transition-state theory on r2SCAN+rVV10 with PBEsol's prefactor gives a single Mn atom adsorbed at the B step edge (triangular microfacet) of Pd(111) (remark: this method missed its lab check on barriers; the slab's magnetism may be an artefact; the prefactor is assumed, and may be tenfold off) a frequency per pathway of exchange descent at the step edge at 25 °C of 3e+08 s⁻¹, a frequency per pathway of exchange descent at the step edge at 100 °C of 1.8e+09 s⁻¹, a frequency per pathway of exchange descent at the step edge at 250 °C of 1.4e+10 s⁻¹ and a frequency per pathway of exchange descent at the step edge at 400 °C of 4.4e+10 s⁻¹.

transition-state theory on RPBE with r2SCAN+rVV10's prefactor predicts that a single Hf atom adsorbed at the B step edge (triangular microfacet) of Ir(111) (remark: the same calculation in r2SCAN+rVV10 missed its lab check on barriers; the prefactor is assumed, and may be tenfold off) has a frequency per pathway of exchange descent at the step edge at 25 °C of 17 s⁻¹, a frequency per pathway of exchange descent at the step edge at 100 °C of 2800 s⁻¹, a frequency per pathway of exchange descent at the step edge at 250 °C of 980000 s⁻¹ and a frequency per pathway of exchange descent at the step edge at 400 °C of 2.5e+07 s⁻¹.

transition-state theory on r2SCAN+rVV10 with RPBE's prefactor gives a single aluminum adatom at a close-packed step of Ni(100) (remark: this method missed its lab check on barriers; the prefactor is assumed, and may be tenfold off) a frequency per pathway of exchange descent at the step edge at 25 °C of 0.25 s⁻¹, a frequency per pathway of exchange descent at the step edge at 100 °C of 120 s⁻¹, a frequency per pathway of exchange descent at the step edge at 250 °C of 150000 s⁻¹ and a frequency per pathway of exchange descent at the step edge at 400 °C of 7.7e+06 s⁻¹.

transition-state theory on PBEsol predicts that the isolated Fe adatom on Hf(0001) at an A step (square microfacet) (remark: the same calculation in r2SCAN+rVV10 missed its lab check on barriers; functionals disagree on its spin; the prefactor is assumed, and may be tenfold off) has a frequency per pathway of exchange descent at the step edge at 25 °C of 1.6e+06 s⁻¹, a frequency per pathway of exchange descent at the step edge at 100 °C of 3.5e+07 s⁻¹, a frequency per pathway of exchange descent at the step edge at 250 °C of 1.2e+09 s⁻¹ and a frequency per pathway of exchange descent at the step edge at 400 °C of 8.3e+09 s⁻¹.

transition-state theory on RPBE with r2SCAN+rVV10's prefactor gives Al/Al(111), single adatom at an A-type step with alternating Al and In edge atoms (remark: the same calculation in r2SCAN+rVV10 missed its lab check on barriers; the adatom is metastable, as it's lower once it enters or rearranges the surface; the added element's arrangement is assumed; the prefactor is assumed, and may be tenfold off; only a scale, as the barrier is under 3 kT) a frequency per pathway of exchange descent at the step edge at 25 °C of 3.5e+11 s⁻¹, a frequency per pathway of exchange descent at the step edge at 100 °C of 5.5e+11 s⁻¹, a frequency per pathway of exchange descent at the step edge at 250 °C of 9.3e+11 s⁻¹ and a frequency per pathway of exchange descent at the step edge at 400 °C of 1.3e+12 s⁻¹.

transition-state theory on PBEsol with r2SCAN+rVV10's prefactor gives a single iridium adatom at a close-packed step of Pt(100) (remark: the same calculation in r2SCAN+rVV10 missed its lab check on barriers; the adatom is metastable, as it's lower once it enters or rearranges the surface; functionals disagree on its spin; the prefactor is assumed, and may be tenfold off) a frequency per pathway of exchange descent at the step edge at 25 °C of 270 s⁻¹, a frequency per pathway of exchange descent at the step edge at 100 °C of 27000 s⁻¹, a frequency per pathway of exchange descent at the step edge at 250 °C of 5.1e+06 s⁻¹ and a frequency per pathway of exchange descent at the step edge at 400 °C of 9.3e+07 s⁻¹.

transition-state theory on r2SCAN+rVV10 predicts that a single iron adatom at a close-packed step of W(110) (remark: this method missed its lab check on barriers; the slab's magnetism may be an artefact; the prefactor is assumed, and may be tenfold off) has a frequency per pathway of exchange descent at the step edge at 25 °C of 4.5e-16 s⁻¹, a frequency per pathway of exchange descent at the step edge at 100 °C of 1.5e-10 s⁻¹, a frequency per pathway of exchange descent at the step edge at 250 °C of 0.00031 s⁻¹ and a frequency per pathway of exchange descent at the step edge at 400 °C of 0.97 s⁻¹.

transition-state theory on r2SCAN+rVV10 predicts that a single Au adatom at a step along the close-packed direction of Au(100) (remark: this method missed its lab check on barriers; the prefactor is assumed, and may be tenfold off) has a frequency per pathway of exchange descent at the step edge at 25 °C of 2000 s⁻¹, a frequency per pathway of exchange descent at the step edge at 100 °C of 130000 s⁻¹, a frequency per pathway of exchange descent at the step edge at 250 °C of 1.5e+07 s⁻¹ and a frequency per pathway of exchange descent at the step edge at 400 °C of 2.2e+08 s⁻¹.

transition-state theory on PBEsol with r2SCAN+rVV10's prefactor predicts that the isolated Hf adatom on Re(0001) at an A step (square microfacet) (remark: the same calculation in r2SCAN+rVV10 missed its lab check on barriers; the prefactor is assumed, and may be tenfold off) has a frequency per pathway of exchange descent at the step edge at 25 °C of 0.0042 s⁻¹, a frequency per pathway of exchange descent at the step edge at 100 °C of 3.5 s⁻¹, a frequency per pathway of exchange descent at the step edge at 250 °C of 7500 s⁻¹ and a frequency per pathway of exchange descent at the step edge at 400 °C of 530000 s⁻¹.